Calculated properties

C4H12Br6O4Ta2 [P-1, no. 2], at 0.5 GPa
functional: r2SCAN+D3(BJ)
remark: without LO-TO splitting
ω_max(Γ): 3178 cm-1

infinite-layer SrCuO2 [P4/mmm], -1.2% biaxial strain in the (100) plane
functional: LAK
DOS within ~0.2 eV of E_F: 0.174 states/eV per atom
mean Fermi speed: 6.861 10⁵ m/s

Sc2Mn2CSi2 [C2/m, no. 12], ferromagnetic order
functional: DFT (PBEsol)
DOS within ~0.2 eV of E_F: 0.608 states/eV per atom
spin polarisation in the vicinity of the Fermi level: 27.24 %
largest on-site spin moment: 0.712 μB

MnIn2SnO6 [R3]
functional: r2SCAN meta-GGA
lattice constant a: 5.450 Å
lattice parameter c: 14.48 Å
ρ: 6.677 g/cm³
average nearest-neighbor distance: 2.091 Å
d_min(Mn–first shell): 2.109 Å
longest Mn bond length in the first coordination shell: 2.324 Å

TaNb3Co2Si4 [C2, no. 5]
functional: r2SCAN meta-GGA
DOS within ~0.2 eV of E_F: 0.598 states/eV per atom
arithmetic mean of the Voigt and Reuss shear moduli: 141.0 GPa
E_VRH: 350.3 GPa
Poisson's ratio ν_H in the Hill approximation: 0.242
polycrystalline P-wave velocity: 7.111 km s⁻¹
polycrystalline shear wave velocity: 4.147 km s⁻¹

Ti7Fe4Co2 [C2/m, no. 12], at 3 GPa
functional: DFT (PBEsol)
DOS within ~0.4 eV of E_F: 1.213 states/eV per atom
spin polarisation in the vicinity of the Fermi level: -11.95 %
largest on-site spin moment: 0.962 μB

ZrNb2MoB4 [R-3m, no. 166], in the ZrNb2MoC4 lattice
functional: r2SCAN meta-GGA
DOS within ~0.2 eV of E_F: 0.244 states/eV per atom

Mg2PbZnS4 [Pm, no. 6]
functional: DFT-LDA
formation energy: -1.0 eV per atom